Q: What does PET-OMAD-S (machine-learned potential) give for tetragonal B2Al3N4P (space group I-4m2, No. 119)?
A: The average volume per atom is 9.8 Å³/atom.

Q: What does LDA give for rhombohedral ordered PbS0.5Se0.5 (space group R-3m, No. 166)?
A: The average volume per atom is 25.7 Å³/atom.